DFT results

When In6AlBN8 (space group P-42m) is calculated with GFN1-xTB (tight binding) (remark: without LO-TO splitting), the ω_max(Γ) is 692 1/cm.
We ran GGA-PBEsol on Ni3Sb2PBr (space group C2) (+0.75% uniaxial strain along [100]) and found that its cell parameter a is 11.16 Å, its b-axis lattice constant is 7.790 Å, its c lattice constant is 7.843 Å, its ρ is 7.317 g cm⁻³, its mean nearest-neighbour distance is 2.322 Å and its shortest Br–X distance (X in the first shell) is 2.345 Å.